{"compound": "Ru(0001) (clean surface)", "system": "reaction Ru(acac)2(CO)2 → Ru(acac)(CO)2* + acac* (Ru(acac)2(CO)2 = bis(acetylacetonato)dicarbonylruthenium) at a full inhibitor layer of butanethiol (bound by BuSH → C4H9S* + ½ H2; 5.7 per nm²), in-plane cell area 1.57 nm², pressure of the gas 10 Pa", "method": "transition-state theory on rev-vdW-DF2//r2SCAN+rVV10", "remark": "not checked against measurements; a structure isn't fully relaxed; a surface atom is drawn up, over an unknown barrier; from a constrained structure, not a true saddle; the final products' energy is unknown; with estimated vibrations", "log10 of the net rate per site in s⁻¹, ignoring competing reactions (150 °C)": -93.3, "log10 of the net rate per site in s⁻¹, ignoring competing reactions (250 °C)": -76.1, "log10 of the net rate per site in s⁻¹, ignoring competing reactions (350 °C)": -64.5}
{"compound": "methylated a-SiO2 (SiOCH model) with 2.8 Si-CH3 and 1.4 OH per nm²", "system": "reaction CCTBA → Co2(CO)5(C6H10)* + CO (CCTBA = dicobalt hexacarbonyl tert-butylacetylene) at a full inhibitor layer of (dimethylamino)trimethylsilane (bound by SiMe3(NMe2) + H* → SiC3H9* + C2H7N; 0.7 per nm²), in-plane cell area 1.45 nm²", "method": "ωB97M-V//r2SCAN+rVV10", "remark": "not checked against measurements; its electronic state is in doubt; one patch of a glass that a learned potential made; the slab may have a lower form", "transition-state energy (relative to the separated reactants) [eV]": 1.16, "activation barrier (from the adsorbed state) [eV]": 2.06, "shift of the transition-state energy by the inhibitor (inhibited less uninhibited surface, each at its best site) [eV]": 0.72, "reaction energy (from the separated reactants to the adsorbed products) [eV]": 0.28, "reaction energy (from the separated reactants to the separated products) [eV]": 0.54}
{"compound": "pristine TiN(100)", "system": "reaction C5H9O2* + H2 → tBuCOOH + H* at a full inhibitor layer of pivalic acid (bound by tBuCOOH → C5H9O2* + ½ H2; 3.9 per nm²), in-plane cell area 1.78 nm², pressure of the gas 10 Pa", "method": "transition-state theory on rev-vdW-DF2//r2SCAN+rVV10", "remark": "r2SCAN+rVV10 missed its lab check on layers' densities and losses; a higher saddle may lie on the way; the reference surface relaxed to a lower form", "Arrhenius activation energy of the reaction from the adsorbed state (250 °C) [eV]": 1.90, "log10 of the rate constant of the reaction from the adsorbed state in s⁻¹ (250 °C)": -6.4, "log10 of the reverse rate constant in s⁻¹ (250 °C)": 12.8, "log10 of the reaction probability per collision (250 °C)": -20.0}
{"compound": "a-HfO2 slab with 6.7 surface OH per nm²", "system": "reaction O-H* + InMe3 → O-InMe2* + CH4 (InMe3 = trimethylindium) at a full inhibitor layer of (dimethylamino)trimethylsilane (bound by SiMe3(NMe2) + H* → SiC3H9* + C2H7N; 2.5 per nm²), in-plane cell area 1.19 nm²", "method": "r2SCAN+rVV10", "remark": "one patch of a glass that a learned potential made", "Bader charge of the reacting H atom at the transition state [e]": 0.48, "Bader charge of the reacting In atom at the transition state [e]": 1.39, "Bader charge of the reacting C atom at the transition state [e]": -0.46}
{"compound": "OH-terminated a-WO3 (4.1 OH/nm²) as a model for tungsten native oxide", "system": "reaction C6H11O* + H2O → C6H12O + OH* at a full inhibitor layer of 3-hexyne (bound by hexyne + H* → C6H11*; 2.7 per nm²), in-plane cell area 1.46 nm²", "method": "optB88-vdW//r2SCAN+rVV10", "remark": "r2SCAN+rVV10 missed its lab check on layers' densities and losses; one patch of a glass that a learned potential made", "activation barrier (from the adsorbed state) [eV]": 1.56, "transition-state energy (relative to the separated reactants) [eV]": 1.10, "reaction energy (from the separated reactants to the adsorbed products) [eV]": 0.04, "reaction energy (from the separated reactants to the separated products) [eV]": 0.69, "desorption energy of the gaseous product [eV]": 0.65}
{"compound": "Cu(111) (clean surface)", "system": "reaction HfCl4 → HfCl4* (between the inhibitors) at a full inhibitor layer of p-toluidine (bound by toluidine → C7H8N* + ½ H2; 4.0 per nm²), less one molecule per cell,, in-plane cell area 1.48 nm²", "method": "rev-vdW-DF2//r2SCAN+rVV10", "remark": "not checked against measurements; the inhibitors move aside, over an unknown barrier; the top may be a constrained point on the way into the layer", "transition-state energy (relative to the separated reactants) [eV]": 0.25, "activation barrier (from the adsorbed state) [eV]": 0.68}
{"compound": "OH-terminated wz-CoO(0001), 5.7 bridge-bonded OH per nm², a model for cobalt's native oxide", "system": "HfCl4 adsorbed on a full inhibitor layer of (dimethylamino)trimethylsilane (bound by SiMe3(NMe2) + H* → SiC3H9* + C2H7N; 2.8 per nm²), in-plane cell area 1.40 nm²", "method": "r2SCAN+rVV10", "shortest distance from the molecule's Hf to an inhibitor's H [Å]": 2.99, "height of the precursor's Hf above the undisturbed layer's top heavy atom [Å]": 3.5, "net Bader charge of the adsorbed molecule [e]": 0.00}
{"compound": "Pt(111) (clean surface)", "system": "reaction Ru(EtCp)(NC4H4) → Ru(NC4H4)* + EtCp* (Ru(EtCp)(NC4H4) = (ethylcyclopentadienyl)(pyrrolyl)ruthenium), in-plane cell area 1.07 nm²", "method": "optB88-vdW//r2SCAN+rVV10", "remark": "r2SCAN+rVV10 missed its lab check on barriers; a lower, reacted state exists; crowded by its periodic images; its electronic state is in doubt", "activation barrier (from the adsorbed state) [eV]": 0.96}
{"compound": "W(110) (clean surface)", "system": "reaction Mo(CO)6 → Mo(CO)5* + CO* at a full inhibitor layer of 1-octanethiol (bound by OctSH → C8H17S* + ½ H2; 6.1 per nm²), in-plane cell area 1.48 nm², pressure of the gas 10 Pa", "method": "transition-state theory on rev-vdW-DF2//r2SCAN+rVV10", "remark": "not checked against measurements; from a constrained structure, not a true saddle; the inhibitors move aside, over an unknown barrier; the top may be a constrained point on the way into the layer; with estimated vibrations", "log10 of the rate constant of the reaction from the adsorbed state in s⁻¹ (250 °C)": -41.4}
{"compound": "bare Mo(110)", "system": "reaction [C8H18O3P]* + Mo(CO)6 → [C8H18O3P]Mo(CO)5* + CO at a full inhibitor layer of octylphosphonic acid (bound by OctPO3H2 → PC8H18O3* + ½ H2; 5.9 per nm²), 1.54 nm² cell, gas at 10 Pa", "method": "transition-state theory on optB88-vdW//r2SCAN+rVV10", "remark": "not checked against measurements; from a constrained structure, not a true saddle; the final products' energy is unknown; with estimated vibrations", "log10 of the net rate per site in s⁻¹, ignoring competing reactions (150 °C)": -142.4, "log10 of the net rate per site in s⁻¹, ignoring competing reactions (250 °C)": -115.8, "log10 of the net rate per site in s⁻¹, ignoring competing reactions (350 °C)": -97.8}
{"compound": "NiSi(010) (bare, space group Pnma, shortest axis b)", "system": "reaction MoCl5 → MoCl4* + Cl* at a full inhibitor layer of butanethiol (bound by BuSH → C4H9S* + H*; 4.4 per nm²), in-plane cell area 1.13 nm², pressure of the gas 10 Pa", "method": "transition-state theory on rev-vdW-DF2//r2SCAN+rVV10", "remark": "not checked against measurements; each molecule is taken to wait as the bound ion; other bonds change too; the adsorbed precursor is ionized, so this holds only at about one per cell; the product can fall back, so it assumes a further step that takes 1 s; the slab has a lower form; with estimated vibrations", "log10 of the net rate per site in s⁻¹, ignoring competing reactions (250 °C)": -10.7, "log10 of the net rate per site in s⁻¹, ignoring competing reactions (400 °C)": -11.4, "log10 of the net rate per site in s⁻¹, ignoring competing reactions (550 °C)": -11.8}
{"compound": "a-Si3N4 slab terminated by NH2 (4.3 nm⁻²) and NH (4.3 nm⁻²)", "system": "tricarbonyl(trimethylenemethane)ruthenium adsorbed on a full inhibitor layer of pinacolborane (bound by HBpin + H* → BC6H12O2* + H2; 1.7 per nm²), less one molecule per cell,, in-plane cell area 1.16 nm², pressure of the gas 10 Pa", "method": "transition-state theory on HSE06-D3(BJ)//r2SCAN+rVV10", "remark": "not checked against measurements; one patch of a glass that a learned potential made; the slab has a lower form; with estimated vibrations", "log10 of the equilibrium fractional coverage by the intact molecule, ignoring reactions (250 °C)": -6.0}
{"compound": "Si0.5Ge0.5(100) surface with each dimer's Si bearing OH and its Ge bearing H, on alternate sides of the dimer row", "system": "reaction O-H* + Ru(EtCp)2 → O-Ru(EtCp)* + EtCpH (Ru(EtCp)2 = bis(ethylcyclopentadienyl)ruthenium) at a full inhibitor layer of (dimethylamino)trimethylsilane (bound by SiMe3(NMe2) + H* → SiC3H9* + C2H7N; 3.3 per nm²), less one molecule per cell,, in-plane cell area 1.22 nm²", "method": "r2SCAN+rVV10", "remark": "one random arrangement of the alloy", "reacting H-C distance at the transition state [Å]": 1.12, "reacting Ru-O distance at the transition state [Å]": 2.84, "reacting O-H distance at the transition state [Å]": 1.96, "reacting Ru-C distance at the transition state (shortest of 5) [Å]": 2.18, "reacting Ru-C distance at the transition state (longest of 5) [Å]": 2.45}
{"compound": "amorphous MoO3 with an OH density of 4.1 nm⁻², as a model of native Mo oxide", "system": "reaction O-H* + Ru(tmm)(CO)3 → O-Ru(CO)3(tmm·H)* (Ru(tmm)(CO)3 = tricarbonyl(trimethylenemethane)ruthenium) at a full inhibitor layer of ethanol (bound by EtOH + OH* → C2H5O* + H2O; 3.4 per nm²), in-plane cell area 1.46 nm², pressure of the gas 10 Pa", "method": "transition-state theory on optB88-vdW//r2SCAN+rVV10", "remark": "not checked against measurements; from a constrained structure, not a true saddle; one patch of a glass that a learned potential made; with estimated vibrations", "Arrhenius activation energy of the reaction from the adsorbed state (250 °C) [eV]": 0.72, "log10 of the rate constant of the reaction from the adsorbed state in s⁻¹ (250 °C)": 6.3, "log10 of the reverse rate constant in s⁻¹ (250 °C)": 2.1, "log10 of the forward rate per site in s⁻¹, ignoring the reverse reaction (250 °C)": 0.9}
{"compound": "H-capped germanium (100)-(2×1) surface, one H on each atom of the dimers", "system": "reaction Si2H6 → SiH3* + SiH3*, in-plane cell area 1.28 nm², pressure of the gas 10 Pa", "method": "transition-state theory on optB88-vdW//r2SCAN+rVV10", "remark": "r2SCAN+rVV10 missed its lab check on sticking probabilities; a lower path may exist; with estimated vibrations", "log10 of the rate constant of the reaction from the adsorbed state in s⁻¹ (250 °C)": -9.9}
{"compound": "Cu2O(100) with 5.6 bridging OH per nm² (a model of copper's native oxide), carrying the product of Ru(C6H6)(chd) → C12H13Ru* + H* (by C-H scission, and then H2O leaves to the gas, taking the surface's OH with it)", "system": "H2 adsorbed, in-plane cell area 1.43 nm²", "method": "transition-state theory on r2SCAN+rVV10", "remark": "not checked against measurements; the precursor's own reaction is doubtful", "log10 of the rate constant of molecular desorption in s⁻¹ (450 °C)": 13.1}
{"compound": "bare W-terminated WC(0001)", "system": "MoCl5 adsorbed on a full inhibitor layer of (dimethylamino)trimethylsilane (bound by SiMe3(NMe2) → SiC4H12N* + CH3*; 1.1 per nm²), in-plane cell area 0.88 nm², pressure of the gas 10 Pa", "method": "transition-state theory on rev-vdW-DF2//r2SCAN+rVV10", "remark": "not checked against measurements; with estimated vibrations", "log10 of the equilibrium fractional coverage by the intact molecule, ignoring reactions (400 °C)": 0.0}
{"compound": "bare Ru(0001) versus hydroxylated rutile SnO2(110), with 4.7 terminal OH and 4.7 bridging OH per nm²", "system": "initial uptake of bis(cyclopentadienyl)ruthenium with no inhibitor, precursor partial pressure 10 Pa", "method": "transition-state theory on r2SCAN+rVV10 (no better than guessing on published processes)", "remark": "this method missed its lab check on sticking probabilities; first steps on ideal surfaces, not a film's selectivity; this approach missed its lab check on selectivity; uptake on Ru(0001) may be too high", "log10 of the uptake rate on Ru(0001) over that on SnO2 (150 °C)": 21.1, "log10 of the uptake rate on Ru(0001) over that on SnO2 (250 °C)": 16.9, "log10 of the uptake rate on Ru(0001) over that on SnO2 (350 °C)": 14.1}
{"compound": "pristine C54-TiSi2(001)", "system": "reaction C6H6N* + H2O → aniline + OH* at a full inhibitor layer of aniline (bound by aniline → C6H6N* + H*; 4.5 per nm²), in-plane cell area 1.57 nm²", "method": "optB88-vdW//r2SCAN+rVV10", "remark": "r2SCAN+rVV10 missed its lab check on layers' densities and losses; the slab has a lower form", "reaction energy (from the separated reactants to the adsorbed products) [eV]": -0.72, "reaction energy (from the separated reactants to the separated products) [eV]": 0.99, "desorption energy of the gaseous product [eV]": 1.71}